Calculated properties

Q: What does ωB97X-D3(BJ) give for gaseous GeMe(SiH3) (name: methyl(silyl)germanium)?
A: The net atomic charge of germanium in the Hirshfeld scheme is 0.19 e, the Hirshfeld partial charge on the methyl (Me) ligand is -0.10 e and the q_Hirshfeld(SiH3) is -0.08 e.

Task: estimate the ωB97X-D3(BJ) result for gaseous GeCl2(OiPr) (name: dichloro(isopropoxo)germanium).
Answer: net atomic charge of germanium in the Hirshfeld scheme 0.41 e, lowest Cl Hirshfeld atomic charge -0.15 e, most positive Hirshfeld charge on a single Cl atom -0.14 e, total Hirshfeld charge of the OCH(CH₃)₂ fragment -0.11 e, Hirshfeld spin population on the Ge atom 0.58 and Hirshfeld atomic spin population of each Cl 0.14

Task: estimate the ωB97X-D3(BJ) result for gaseous GeMe3(Me-amd)⁺ (doublet, cation of: (N,N'-dimethylacetamidinato)trimethylgermane).
Answer: net atomic charge of germanium in the Hirshfeld scheme 0.48 e, Hirshfeld charge on each CH3 ligand -0.03 e, Hirshfeld charge on the N,N'-dimethylacetamidinato ligand 0.58 e, Hirshfeld spin population on the Ge atom 0.01, sum of Hirshfeld atomic spin populations within each CH3 ligand 0 and Hirshfeld spin population on the N,N'-dimethylacetamidinato ligand 0.98

Task: estimate the ωB97X-D3(BJ) result for gaseous GeFBr (name: bromofluorogermylene).
Answer: net atomic charge of germanium in the Hirshfeld scheme 0.42 e, net atomic charge of fluorine in the Hirshfeld scheme -0.25 e and net atomic charge of bromine in the Hirshfeld scheme -0.17 e

Task: estimate the ωB97X-D3(BJ) result for gaseous GeOI2⁺ (doublet, cation of: diiodooxogermanium).
Answer: net atomic charge of germanium in the Hirshfeld scheme 0.54 e, net atomic charge of oxygen in the Hirshfeld scheme -0.09 e, Hirshfeld partial charge on each iodine atom 0.27 e, Hirshfeld spin population on the Ge atom 0.02, Hirshfeld spin population on the O atom 0.92 and Hirshfeld atomic spin population of each I 0.03

Q: What does ωB97X-D3(BJ) give for gaseous GeEt3Cl (name: chlorotriethylgermane)?
A: The net atomic charge of germanium in the Hirshfeld scheme is 0.41 e, the Hirshfeld charge of each ethyl fragment is -0.06 e and the net atomic charge of chlorine in the Hirshfeld scheme is -0.22 e.

Q: What does ωB97X-D3(BJ) give for gaseous GeH3Ph⁺ (doublet, cation of: phenylgermane)?
A: The net atomic charge of germanium in the Hirshfeld scheme is 0.37 e, the Hirshfeld charge on each terminal H atom bonded to the central Ge is -0.02 e, the Hirshfeld charge on the phenyl ligand is 0.70 e, the Hirshfeld spin population on the Ge atom is 0.02, the Hirshfeld ρ_s per terminal H at the central Ge is 0.02 and the Hirshfeld spin population on the phenyl ligand is 0.94.

Task: estimate the ωB97X-D3(BJ) result for gaseous GeOCl⁻ (singlet, anion of: chlorooxogermanium).
Answer: net atomic charge of germanium in the Hirshfeld scheme 0.05 e, net atomic charge of oxygen in the Hirshfeld scheme -0.58 e and net atomic charge of chlorine in the Hirshfeld scheme -0.47 e